vdW-DF3-opt2 run on Co2P2Ti (P-3m1) finished: volume = 13 Å^3/atom